{"compound": "NiSiP2", "space_group": "P-4m2", "method": "r2SCAN", "formation energy [eV per atom]": -0.32}
{"compound": "BeHgZn2S4", "space_group": "R3m", "system": "-1.5% uniaxial strain along [1-100]", "method": "r2SCAN", "lattice constant a [Å]": 3.748, "lattice constant c [Å]": 38.14, "density [g/cm³]": 4.979, "mean distance to the nearest neighbour [Å]": 2.260, "shortest distance from S to its first shell of neighbours [Å]": 2.078, "longest distance from S to its first shell of neighbours [Å]": 2.534}
{"compound": "SrMg2H6", "space_group": "P-31m", "system": "(11-20) biaxial strain, ε∥ = -2.25%, ε⊥ = 0", "method": "LDA", "lowest optical phonon at the zone centre (negative if imaginary) [cm⁻¹]": -115.8}
{"compound": "TaNb2W3", "space_group": "P4/mmm", "method": "RPA@r²SCAN", "formation energy [eV per atom]": -0.05}
{"compound": "Zn4SSe2Te", "space_group": "I-42m", "system": "under uniaxial strain of -3% in the [001] direction, other dimensions fixed", "method": "PET-OMAD-S (machine-learned potential)", "energy relative to the unstrained cell [meV/atom]": 5.398, "uniaxial stress, positive in tension [GPa]": -2.563}
{"compound": "Ga4BAs5", "space_group": "R3m", "method": "MACE-MPA-0 (machine-learned potential)", "shear modulus (Hill average) [GPa]": 35.69, "Young's modulus (Hill average) [GPa]": 91.70, "elastic constant C11 [GPa]": 123.4, "elastic constant C12 [GPa]": 49.62, "elastic constant C13 [GPa]": 38.37, "elastic constant C33 [GPa]": 139.4}
{"compound": "NbNi", "space_group": "P4/mmm", "method": "HISS", "volume [Å³ per atom]": 13.8}
{"compound": "CdP2", "space_group": "I4122", "method": "PBEsol", "shear modulus (Hill average) [GPa]": 27.68, "Young's modulus (Hill average) [GPa]": 70.97, "elastic constant C11 [GPa]": 64.01, "elastic constant C12 [GPa]": 46.11, "elastic constant C13 [GPa]": 41.09}
{"compound": "ZnGa2O4 spinel", "system": "at 1.5 gigapascals", "method": "r2SCAN", "calculated smallest direct gap [eV]": 3.416}
{"compound": "Al3As2Sb", "space_group": "I-4m2", "system": "at 4 gigapascals", "method": "PBEsol", "volume [Å³ per atom]": 23.6}
{"compound": "CaMg5As4", "space_group": "P-3m1", "method": "PBEsol", "formation energy [eV per atom]": -0.77}
{"compound": "KRb2InCl6", "space_group": "R-3", "method": "PET-OMAD-S+D3(BJ) (machine-learned potential)", "lowest optical phonon at the zone centre (negative if imaginary) [cm⁻¹]": 35.39}